Computed values

Task: estimate the LC-ωPBE-D3(BJ)/SMD//B3LYP-D4 with no outer waters result for the binding of Br⁻ to [Hg(H2O)6]²⁺ in water to give [HgBr(H2O)4]⁺ and 2 H2O (remark: the same calculation in ωB97M-V/SMD missed its lab check; the method's mean absolute error on like measurements is 10.4 log units).
Answer: common logarithm of the equilibrium binding constant at 25 °C 19.4

Task: estimate the ωB97M-V/C-PCM//B3LYP-D4 with no outer waters result for the substitution of C3H3N2⁻ for H2O in aqueous [Rh(H2O)6]³⁺ to form [Rh(C3H4N2)(OH)(H2O)4]²⁺ (ligand, in any protonation state: pyrazole) (remark: the same calculation in ωB97M-V/SMD missed its lab check).
Answer: common logarithm of the equilibrium binding constant at 25 °C 44.7

Q: What does r2SCAN-D4/SMD//B3LYP-D4 with no outer waters give for the ligand exchange [Co(H2O)6]²⁺ + C5HF6O2⁻ ⇄ [Co(C5HF6O2)(H2O)4]⁺ + 2 H2O in aqueous medium (ligand, in any protonation state: hexafluoroacetylacetonate) (remark: the same calculation in ωB97M-V/SMD missed its lab check; the method's mean absolute error on like measurements is 10.1 log units)?
A: The common logarithm of the equilibrium binding constant at 25 °C is 8.1.

Task: estimate the PBE0-D3(BJ)/SMD//B3LYP-D4 with no outer waters result for the solution-phase equilibrium C8H4O4²⁻ + [Cu(H2O)6]²⁺ ⇌ [Cu(C8H4O4)(H2O)5]⁰ + H2O (solvent: water) (ligand, in any protonation state: phthalate) (remark: the same calculation in ωB97M-V/SMD missed its lab check; the method's mean absolute error on like measurements is 10.0 log units).
Answer: common logarithm of the equilibrium binding constant at 25 °C 14.7

Q: What does ωB97M-V/C-PCM//B3LYP-D4 with no outer waters give for the binding of C3H2O4²⁻ to [Mn(H2O)6]³⁺ in water to give [Mn(C3H2O4)(H2O)4]⁺ and 2 H2O (ligand, in any protonation state: malonate) (remark: the same calculation in ωB97M-V/SMD missed its lab check)?
A: The common logarithm of the equilibrium binding constant at 25 °C is 49.3.

Task: estimate the r2SCAN-D4/SMD//B3LYP-D4 with 12 explicit outer waters result for the aqueous equilibrium [Ir(H2O)6]³⁺ + SO4²⁻ ⇌ [Ir(SO4)(H2O)5]⁺ + H2O (ligand, in any protonation state: sulfate) (remark: the same calculation in ωB97M-V/SMD missed its lab check; the method's mean absolute error on like measurements is 2.9 log units).
Answer: common logarithm of the equilibrium binding constant at 25 °C 5.7

Task: estimate the PBE0-D3(BJ)/SMD//B3LYP-D4 with no outer waters result for the complex formation equilibrium [In(C2H8N2)2(H2O)2]³⁺ + C2H8N2 ⇄ [In(C2H8N2)3]³⁺ + 2 H2O in aqueous medium (ligand, in any protonation state: ethylenediamine) (remark: the same calculation in ωB97M-V/SMD missed its lab check; the method's mean absolute error on like measurements is 10.0 log units).
Answer: common logarithm of the equilibrium binding constant at 25 °C 14.1

Task: estimate the ωB97M-V/SMD//B3LYP-D4 with no outer waters result for Au(C3H4N2)(OH)(aq) + C3H3N2⁻ = Au(C3H3N2)2⁻ + H2O (ligand, in any protonation state: imidazole) (remark: this method missed its lab check; the method's mean absolute error on like measurements is 9.3 log units).
Answer: common logarithm of the equilibrium binding constant at 25 °C 10.4 and standard Gibbs free energy of reaction at 25 °C -59.6 kJ mol⁻¹

Task: estimate the LC-ωPBE-D3(BJ)/SMD//B3LYP-D4 with no outer waters result for [Rh(H2O)6]3+ + C5H7O2- = [Rh(C5H7O2)(H2O)4]2+ + 2 H2O (aqueous) (ligand, in any protonation state: acetylacetonate) (remark: the same calculation in ωB97M-V/SMD missed its lab check; the method's mean absolute error on like measurements is 10.4 log units).
Answer: common logarithm of the equilibrium binding constant at 25 °C 30.2

Q: What does r2SCAN-D4/SMD//B3LYP-D4 with 12 explicit outer waters give for [Ti(H2O)6]3+ + C5H7O2- = [Ti(C5H7O2)(H2O)4]2+ + 2 H2O (aqueous) (ligand, in any protonation state: acetylacetonate) (remark: the same calculation in ωB97M-V/SMD missed its lab check; the method's mean absolute error on like measurements is 2.9 log units)?
A: The common logarithm of the equilibrium binding constant at 25 °C is 17.0.

Q: What does r2SCAN-D4/SMD//B3LYP-D4 with no outer waters give for the aqueous equilibrium [In(H2O)6]³⁺ + C6H18N4 ⇌ [In(C6H18N4)(H2O)2]³⁺ + 4 H2O (ligand, in any protonation state: triethylenetetramine) (remark: the same calculation in ωB97M-V/SMD missed its lab check; the method's mean absolute error on like measurements is 10.1 log units)?
A: The common logarithm of the equilibrium binding constant at 25 °C is 33.0.

Task: estimate the PBE0-D3(BJ)/SMD//B3LYP-D4 with 12 explicit outer waters result for [Sr(H2O)9]²⁺(aq) + C10H12N2O8⁴⁻(aq) ⇌ [Sr(C10H12N2O8)(H2O)3]²⁻(aq) + 6 H2O (ligand, in any protonation state: ethylenediaminetetraacetate) (remark: the same calculation in ωB97M-V/SMD missed its lab check; the method's mean absolute error on like measurements is 3.3 log units).
Answer: common logarithm of the equilibrium binding constant at 25 °C 22.7

Q: What does PBE0-D3(BJ)/SMD//B3LYP-D4 with no outer waters give for the aqueous equilibrium [Pd(C2H4NO2)(H2O)2]⁺ + C2H4NO2⁻ ⇌ [Pd(C2H4NO2)2] + 2 H2O (ligand, in any protonation state: glycinate) (remark: the same calculation in ωB97M-V/SMD missed its lab check; the method's mean absolute error on like measurements is 10.0 log units; a structure keeps a stray imaginary mode)?
A: The common logarithm of the equilibrium binding constant at 25 °C is 22.0.

Q: What does ωB97M-V/C-PCM//B3LYP-D4 with no outer waters give for the complexation equilibrium [GaBr(H2O)5]²⁺ + Br⁻ ⇌ [GaBr2(H2O)4]⁺ + H2O in water (remark: the same calculation in ωB97M-V/SMD missed its lab check)?
A: The common logarithm of the equilibrium binding constant at 25 °C is 7.8.

Q: What does ωB97M-V/SMD//B3LYP-D4 with 12 explicit outer waters plus a DLPNO-CCSD(T) correction found without them give for the aqueous equilibrium [Cu(H2O)4]⁺ + C6H18N4 ⇌ [Cu(C6H18N4)]⁺ + 4 H2O (ligand, in any protonation state: triethylenetetramine) (remark: the same calculation in ωB97M-V/SMD missed its lab check; the method's mean absolute error on like measurements is 2.3 log units)?
A: The common logarithm of the equilibrium binding constant at 25 °C is 17.4.

Q: What does ωB97M-V/SMD//B3LYP-D4 with no outer waters give for the conversion of [Ru(C2H8N2)(H2O)4]²⁺ to [Ru(C2H8N2)2(H2O)2]²⁺ in water with uptake of one C2H8N2 and loss of 2 H2O (ligand, in any protonation state: ethylenediamine) (remark: this method missed its lab check; the method's mean absolute error on like measurements is 9.3 log units)?
A: The common logarithm of the equilibrium binding constant at 25 °C is 20.2 and the standard Gibbs free energy of reaction at 25 °C is -115.6 kJ mol⁻¹.

Task: estimate the ωB97M-V/SMD//B3LYP-D4 with no outer waters result for the formation of [Cr(H2PO4)2(H2O)4]⁺ from [Cr(H2PO4)(H2O)5]²⁺ and H2PO4⁻ with release of H2O in aqueous solution (ligand, in any protonation state: phosphate) (remark: this method missed its lab check; the method's mean absolute error on like measurements is 9.3 log units).
Answer: common logarithm of the equilibrium binding constant at 25 °C 12.2 and standard Gibbs free energy of reaction at 25 °C -69.8 kJ mol⁻¹

Q: What does ωB97M-V/SMD//B3LYP-D4 with 12 explicit outer waters give for the aqueous equilibrium [Ni(C2H3O2)2(H2O)3] + C2H3O2⁻ ⇌ [Ni(C2H3O2)3(H2O)3]⁻ (ligand, in any protonation state: acetate) (remark: this method missed its lab check; the method's mean absolute error on like measurements is 2.5 log units)?
A: The common logarithm of the equilibrium binding constant at 25 °C is 2.4 and the standard Gibbs free energy of reaction at 25 °C is -13.9 kJ mol⁻¹.

Task: estimate the r2SCAN-D4/SMD//B3LYP-D4 with 12 explicit outer waters result for the aqueous equilibrium [Mo(H2O)6]³⁺ + C6H5O7³⁻ ⇌ [Mo(C6H5O7)(H2O)3] + 3 H2O (ligand, in any protonation state: citrate) (remark: the same calculation in ωB97M-V/SMD missed its lab check; the method's mean absolute error on like measurements is 2.9 log units).
Answer: common logarithm of the equilibrium binding constant at 25 °C 20.5

Task: estimate the ωB97M-V/SMD//B3LYP-D4 with 12 explicit outer waters result for the complexation reaction [CeF3(H2O)4] + F⁻ ⇌ [CeF4(H2O)3]⁻ + H2O in aqueous solution (remark: this method missed its lab check; the method's mean absolute error on like measurements is 2.5 log units).
Answer: common logarithm of the equilibrium binding constant at 25 °C -0.4 and standard Gibbs free energy of reaction at 25 °C 2.6 kJ mol⁻¹